Q: What does DFT (r2SCAN) give for the (10-11) surface of PdHfTi2S6 in P312?
A: The E_surf is 0.49 J m-2.

Task: estimate the RPBE result for a (0 1 1)-oriented surface of CoRu in Pmma.
Answer: E_surf 2.19 J m-2

Q: What does DFT (r2SCAN) give for a (11-20)-oriented surface of NiGaGe in R-3m (non-spin-polarized)?
A: The E_surf is 1.21 J m-2.

Task: estimate the DFT (r2SCAN) result for a (10-11)-oriented surface of MgZn2As2 in P-3m1.
Answer: E_surf 0.47 J m-2

Task: estimate the DFT (r2SCAN) result for the (0001) surface of Ba2BiI in R-3m (remark: may be polar).
Answer: E_surf 0.53 J m-2

Task: estimate the r2SCAN+rVV10 result for the (310) surface of Cu3TaTe4 in P-43m (remark: may be polar).
Answer: E_surf 0.72 J m-2

Task: estimate the DFT (r2SCAN) result for a (1 1 0)-oriented surface of K2Mo2O7 (dipotassium dimolybdate) in C2/m.
Answer: E_surf 0.19 J m-2

Task: estimate the r2SCAN+rVV10 result for the (001) surface of CuHgCdTe3 in C2/m.
Answer: E_surf 0.22 J m-2

Task: estimate the DFT (r2SCAN) result for a (1 0 2)-oriented surface of Ru5Si4 in Pnma.
Answer: E_surf 2.21 J m-2

Q: What does DFT (r2SCAN) give for the (110) surface of Ti7Si16TeO48 in P2?
A: The E_surf is 0.66 J m-2.

Q: What does r2SCAN+rVV10 give for a (0 0 1)-oriented surface of Na2SnGeP2 in Pmn21 (remark: may be polar)?
A: The E_surf is 0.85 J m-2.

Task: estimate the DFT (r2SCAN) result for a (3 1 0)-oriented surface of Ti5N2 in C2/c.
Answer: E_surf 2.45 J m-2

Q: What does DFT (r2SCAN) give for the (11-20) surface of Ca6RuPd2 in P-62m?
A: The E_surf is 0.62 J m-2.

Task: estimate the DFT (r2SCAN) result for a (11-23)-oriented surface of ScZr7Al6 in P-6m2.
Answer: E_surf 1.95 J m-2

Task: estimate the r2SCAN+rVV10 result for a (1 0 0)-oriented surface of orthorhombic lithium selenoindate.
Answer: E_surf 0.55 J m-2

Task: estimate the DFT (r2SCAN) result for a (1 1 2)-oriented surface of La2BiO2 in Cmce.
Answer: E_surf 0.78 J m-2

Task: estimate the DFT (r2SCAN) result for a (1 0 1)-oriented surface of Zr2O3Se in P21.
Answer: E_surf 0.78 J m-2

Q: What does DFT (r2SCAN) give for the (010) surface of LaWN3 in Pca21?
A: The E_surf is 1.25 J m-2.

Q: What does DFT (r2SCAN) give for a (01-18)-oriented surface of SrLaHf2N4 in R-3m?
A: The E_surf is 0.96 J m-2.

Q: What does r2SCAN+rVV10 give for a (0 0 1)-oriented surface of Li2Hg3Cd6GeTe4Se8 in P222?
A: The E_surf is 0.35 J m-2.

Task: estimate the DFT (r2SCAN) result for the (001) surface of Y2Cu8InSn in P-4m2.
Answer: E_surf 1.30 J m-2

Q: What does DFT (r2SCAN) give for a (0 1 0)-oriented surface of CsTaO3 (cesium metatantalate) in Pbcm?
A: The E_surf is 0.27 J m-2.

Task: estimate the r2SCAN+rVV10 result for a (0 1 1)-oriented surface of CuC12As4N12F31 in P1 (remark: perhaps lowered by a distortion).
Answer: E_surf 0.21 J m-2

Q: What does DFT (r2SCAN) give for a (0 1 1)-oriented surface of Ag2CrGe8Te11 in P1?
A: The E_surf is 0.24 J m-2.

Q: What does r2SCAN+rVV10 give for a (1 0 -4)-oriented surface of BiAsS4 in P21 (remark: perhaps lowered by a distortion)?
A: The E_surf is 0.19 J m-2.

Q: What does DFT (r2SCAN) give for a (1 0 1)-oriented surface of Pd2CuGa in I4/mmm?
A: The E_surf is 1.66 J m-2.

Q: What does DFT (r2SCAN) give for a (1 0 2)-oriented surface of MgBeS2 in I-42d?
A: The E_surf is 0.63 J m-2.

Q: What does DFT (PBEsol) give for a (10-10)-oriented surface of La3Ge2 in R-3?
A: The E_surf is 0.90 J m-2.

Q: What does DFT (r2SCAN) give for a (10-10)-oriented surface of LaGd in P63/mmc?
A: The E_surf is 0.80 J m-2.

Q: What does r2SCAN+rVV10 give for a (0 0 1)-oriented surface of ordered Sn0.1Ge0.9 in I-4?
A: The E_surf is 1.24 J m-2.

Task: estimate the DFT (r2SCAN) result for a (0 1 1)-oriented surface of Be8Ge8P15N in P1 (remark: may be polar).
Answer: E_surf 1.18 J m-2

Task: estimate the DFT (r2SCAN) result for a (2-1-13)-oriented surface of Ag8HfNb7O24 in R3.
Answer: E_surf 0.94 J m-2